Computed values

We ran DFT (r2SCAN) on Sn2CGe (No. 156) and found that its lowest optical phonon at the zone centre (negative if imaginary) is 32.44 cm⁻¹.